Calculated properties

detailed balance with unit sticking on rev-vdW-DF2 run on Al(EtCp)(CH3)2 adsorbed on Al/Ru-terminated RuAl(110) (remark: this method missed its lab check on binding energies; an adsorbate's ring lies on the surface, and has nearly left its metal) finished: common logarithm of the desorption rate coefficient k_des in s⁻¹ at 200 °C = -12.6, common logarithm of the desorption rate coefficient k_des in s⁻¹ at 300 °C = -6.7, common logarithm of the desorption rate coefficient k_des in s⁻¹ at 400 °C = -2.6
detailed balance with unit sticking on optB88-vdW//rev-vdW-DF2 run on Al(CH3)F2/NiAl(100) (Al-terminated) (remark: the same calculation in rev-vdW-DF2 missed its lab check on binding energies) finished: common logarithm of the desorption rate coefficient k_des in s⁻¹ at 200 °C = -9.7, common logarithm of the desorption rate coefficient k_des in s⁻¹ at 300 °C = -5.1, common logarithm of the desorption rate coefficient k_des in s⁻¹ at 400 °C = -1.9
detailed balance with unit sticking on r²SCAN+rVV10//rev-vdW-DF2 run on CH3CH2OH* on Pt(111) (remark: the same calculation in rev-vdW-DF2 missed its lab check on binding energies) finished: common logarithm of the desorption rate coefficient k_des in s⁻¹ at 200 °C = 7.6, common logarithm of the desorption rate coefficient k_des in s⁻¹ at 300 °C = 9.0, common logarithm of the desorption rate coefficient k_des in s⁻¹ at 400 °C = 10.0
detailed balance with unit sticking on optB88-vdW//rev-vdW-DF2 run on Al(N(CH3)2)Cl2 adsorbed on Al/Cu-terminated η2-CuAl(001) (axes b < c < a) (remark: the same calculation in rev-vdW-DF2 missed its lab check on binding energies) finished: common logarithm of the desorption rate coefficient k_des in s⁻¹ at 200 °C = -10.1, common logarithm of the desorption rate coefficient k_des in s⁻¹ at 300 °C = -5.1, common logarithm of the desorption rate coefficient k_des in s⁻¹ at 400 °C = -1.7
detailed balance with unit sticking on optB88-vdW//rev-vdW-DF2 run on Ni(dmap)2 adsorbed on Ni/Si-terminated NiSi(010) (axes b < a < c), dmap: 1-dimethylamino-2-propoxide (remark: the same calculation in rev-vdW-DF2 missed its lab check on binding energies; some starts fell apart, so it may be short-lived) finished: common logarithm of the desorption rate coefficient k_des in s⁻¹ at 200 °C = -22.5, common logarithm of the desorption rate coefficient k_des in s⁻¹ at 300 °C = -15.5, common logarithm of the desorption rate coefficient k_des in s⁻¹ at 400 °C = -10.6
detailed balance with unit sticking on r²SCAN+rVV10//rev-vdW-DF2 run on CO2/Ni2Al3(10-11) (Al-terminated) (remark: the same calculation in rev-vdW-DF2 missed its lab check on binding energies) finished: common logarithm of the desorption rate coefficient k_des in s⁻¹ at 200 °C = -5.0, common logarithm of the desorption rate coefficient k_des in s⁻¹ at 300 °C = -1.3, common logarithm of the desorption rate coefficient k_des in s⁻¹ at 400 °C = 1.4
detailed balance with unit sticking on rev-vdW-DF2 run on CH3* on Ir(100) (remark: this method missed its lab check on binding energies) finished: common logarithm of the desorption rate coefficient k_des in s⁻¹ at 200 °C = -7.7, common logarithm of the desorption rate coefficient k_des in s⁻¹ at 300 °C = -3.5, common logarithm of the desorption rate coefficient k_des in s⁻¹ at 400 °C = -0.5
detailed balance with unit sticking on r²SCAN+rVV10//rev-vdW-DF2 run on Rh(EtCp)(chd) adsorbed on Rh(100), chd: 1,3-cyclohexadiene (remark: the same calculation in rev-vdW-DF2 missed its lab check on binding energies) finished: common logarithm of the desorption rate coefficient k_des in s⁻¹ at 200 °C = -7.5, common logarithm of the desorption rate coefficient k_des in s⁻¹ at 300 °C = -3.1, common logarithm of the desorption rate coefficient k_des in s⁻¹ at 400 °C = -0.1